Calculations on a free-standing (111) film of 6 cation layers cut from polar orthorhombic (Pca21) Hf0.5Zr0.5O2 (polar axis c, Hf and Zr in alternate planes, with 1 × (OH⁻ added on the positive face and H⁺ added on the negative face), doped with 2 Gd for Hf and 1 O vacancy per 45 Å² cell, dopants in the outermost cation layer at the polarization's negative face) with r²SCAN+rVV10 (remark: not checked against measurements; includes a lasting rearrangement of the host) yield an E_sol (from bixbyite Gd2O3, releasing m-HfO2) of -0.557 eV per Gd. With one-shot HSE06 on r²SCAN+rVV10 orbitals and geometries, we obtain for a free-standing (001) film of 6 cation layers cut from antipolar orthorhombic (Pbca) ZrO2 (indexed on a 10.1 × 5.3 × 5.1 Å cell, bare, doped with 2 Gd for Zr and 1 O vacancy per 53 Å² cell, dopants in the middle layers) (remark: not checked against measurements; the doped film is only metastable; includes a rearrangement of a face) an E_sol (from bixbyite Gd2O3, releasing m-ZrO2) of 0.200 eV per Gd.